DFT results

Crystal & Space group & Method & Wavelength of the reflectance dip [nm] & Reflectance at the dip minimum [%] \\
\hline
Rh$_{5}$Cu & P4/mmm & r2SCAN & 400 & 73 \\
MgHfAuIn & P4mm & r2SCAN & 600 & 54 \\
UNi$_{4}$Al & F$\bar{4}$3m & r2SCAN & 580 & 50 \\
Y$_{5}$Sc & P$\bar{6}$2m & r2SCAN & 700 & 50 \\
ScCoRuGe & F$\bar{4}$3m & r2SCAN & 550 & 44 \\
Ba$_{2}$IrAuGe & P4/nmm & r2SCAN & 460 & 26 \\
BaMgZnGa & R3m & r2SCAN & 540 & 49 \\
SrCaPtZn & Amm2 & r2SCAN & 660 & 48 \\
WFe2Be & Fm-3m & r2SCAN & 460 & 51 \\
Y$_{2}$MgRh$_{4}$Si$_{3}$ & P$\bar{4}$m2 & r2SCAN & 520 & 49 \\
BaMgZn2 & Pnma & r2SCAN & 410 & 56 \\
MgZrZn & I4mm & r2SCAN & 520 & 47 \\
LaAgAu & P$\bar{6}$m2 & r2SCAN & 560 & 55 \\
NbCrPt$_{2}$ & P4/mmm & r2SCAN & 720 & 53 \\
LaYPd$_{4}$Ga$_{2}$ & P$\bar{6}$m2 & r2SCAN & 520 & 32 \\
ZnCrN$_{2}$ & I$\bar{4}$2d & r2SCAN & 430 & 23 \\
Y$_{4}$MgRu$_{2}$Cu & R$\bar{3}$m & r2SCAN & 560 & 47 \\
Ti$_{4}$CuZnN$_{2}$ & P$\bar{6}$m2 & r2SCAN & 560 & 47 \\
La$_{2}$Ir$_{4}$SnGe$_{3}$ & P$\bar{4}$m2 & r2SCAN & 440 & 42 \\
Ag5SiTe6 & C2/m & r²SCAN+rVV10 & 480 & 32 \\
HfNTe & Pmmn & r²SCAN+rVV10 & 450 & 16 \\
AcAl2 & P6/mmm & r2SCAN & 660 & 42 \\
La$_{3}$TiAs$_{5}$ & P6$_{3}$/mcm & r2SCAN & 430 & 39 \\
MgZrIn & Amm2 & r2SCAN & 440 & 47 \\
RbZn$_{2}$F$_{6}$ & P$\bar{3}$1m & r2SCAN & 640 & 11 \\
In$_{4}$BiTe$_{2}$ & C2/m & r²SCAN+rVV10 & 550 & 46 \\
Hf$_{2}$PdSb$_{3}$ & P$\bar{4}$m2 & r2SCAN & 420 & 41 \\
BaPdAl2 & Cmcm & r2SCAN & 410 & 34 \\
La2Ni4InGa & P-3m1 & r2SCAN & 740 & 52 \\
Cu$_{6}$AlSn & P$\bar{6}$m2 & r2SCAN & 580 & 32 \\
BaZn$_{2}$Ga & Amm2 & r2SCAN & 550 & 50 \\
ScCuAgGa & F$\bar{4}$3m & r2SCAN & 460 & 41 \\